CuCNS in P6$_3$mc, Rh dopant on a Cu site (Rh$_{Cu}$), 1 in every 8 substituted by hybrid DFT (HSE06) (remark: doubtful: it includes the strain energy of another functional's geometry) => substitution energy 2.30 eV
γ2-Mn$_5$Al$_8$ in R3m, Zn dopant on a Mn site (Zn$_{Mn}$) (next to 6 Al and 6 Mn), 1 in every 10 substituted by DFT (r2SCAN) => substitution energy 0.40 eV
RbKPtTe$_2$ in Imm2, Na dopant on a Rb site (Na$_{Rb}$), 1 in every 8 substituted by DFT (PBEsol) => substitution energy 0.46 eV
In5Ga2P7 in P1, Sn substituting for In (site 3 of 5), 1 in 10 by DFT (PBEsol) (remark: doubtful) => substitution energy 1.04 eV
cubic magnesium peroxide, Bi dopant on a Mg site (Bi$_{Mg}$), 1 in every 16 substituted by DFT (r2SCAN) => substitution energy 5.32 eV
ilmenite zinc metastannate, As dopant on a Sn site (As$_{Sn}$), 1 in every 8 substituted by r2SCAN+rVV10 => substitution energy 2.90 eV
V2HfTa2C5 in R3m, N substituting for C (next to 3 Hf and 3 Ta), 1 in 20 by DFT (PBEsol) => substitution energy -1.48 eV
MgNi$_2$P$_2$ in I4/mmm, Mn dopant on a Ni site (Mn$_{Ni}$), 1 in every 10 substituted by DFT-LDA (remark: doubtful: it includes the strain energy of another functional's geometry) => substitution energy 0.00 eV